Calculated properties

Task: estimate the rev-vdW-DF2 result for a freestanding sheet of triclinic PtTeCl$_{2}$ [P-1, no. 2] (1-layer) (remark: doubtful: it includes the strain energy of another functional's geometry).
Answer: energy of formation -0.45 eV per atom

Q: What does DFT (r2SCAN) give for orthorhombic titanium ruthenium silicide (TiRu$_{6}$Si$_{5}$) [Cmmm, no. 65]?
A: The energy of formation is -0.75 eV per atom.

Q: What does MS0 give for Ca2ScO3 [Immm] (remark: doubtful: it includes the strain energy of another functional's geometry)?
A: The energy of formation is -3.02 eV per atom.

Task: estimate the rVV10 result for monoclinic zirconium tin platinum selenide (ZrSn$_{2}$PtSe$_{8}$) [C2, no. 5].
Answer: energy of formation -0.53 eV per atom